Calculations on a (001) slab of monoclinic Ta2WMo8 [#12] (6.8 Å thick film) with DFT (r2SCAN) yield an electronic DOS in a window of about ±0.2 eV centered on the Fermi energy of 0.976 states/eV per atom.
Calculations on TaTe2 [R3m] with HSE03+SOC yield an electronic DOS in a window of about ±0.2 eV centered on the Fermi energy of 0.581 states/eV per atom and a Fermi velocity averaged over the Fermi surface of 3.572 10⁵ m/s.
With DFT-PBEsol, we obtain for the (100) surface of Pd3Sn [I4/mmm] (8.1 Å film) an electronic DOS in a window of about ±0.2 eV centered on the Fermi energy of 0.503 states/eV per atom.
Calculations on the (110) surface of Ta4Nb4Mo [I4/mmm] (13.8 Å film) with DFT-PBEsol yield an electronic DOS in a window of about ±0.2 eV centered on the Fermi energy of 1.212 states/eV per atom.
With DFT-PBEsol, we obtain for tetragonal TbScGe [#139] (remark: doubtful) an electronic DOS in a window of about ±0.2 eV centered on the Fermi energy of 3.344 states/eV per atom.
With rVV10, we obtain for a sheet of NbW2Mo2S10 [Cm] (1 layer) an electronic DOS in a window of about ±0.2 eV centered on the Fermi energy of 0.289 states/eV per atom.
With DFT (r2SCAN), we obtain for cubic MgIrAgIn [#216] an electronic DOS in a window of about ±0.2 eV centered on the Fermi energy of 0.378 states/eV per atom and a Fermi velocity averaged over the Fermi surface of 8.370 10⁵ m/s.
With DFT-PBEsol, we obtain for V5Mo2 [C2/m] an electronic DOS in a window of about ±0.2 eV centered on the Fermi energy of 1.220 states/eV per atom, an isotropic shear modulus μ (Hill approximation) of 49.27 GPa, a Young's modulus (Voigt–Reuss–Hill average) of 137.5 GPa, a Poisson's ratio (Voigt–Reuss–Hill average) of 0.396, a longitudinal sound velocity v_l (polycrystalline) of 6.047 km s⁻¹ and a transverse wave speed c_T in a polycrystalline solid of 2.513 km s⁻¹.